DFT results

crystal; case; method; remark; harmonic wavenumber (intensity-weighted mean) [cm-1]
hydroxylated (101) face of α-cristobalite SiO2 with 4.9 OH nm⁻² present as single silanols; "band of the rock of CH3 bonded to N (mixed with the antisymmetric N-C stretch of CH3 bonded to N; the 3rd highest in wavenumber of 3 such; 6 modes per cell) at the reacting site after the step O-H* + HfCp(NMe2)3 → O-Hf(NMe2)3* + CpH, A_cell = 1.6 nm²"; PBEsol; "such values missed their lab check in r2SCAN+rVV10; the product may have lower forms"; 1030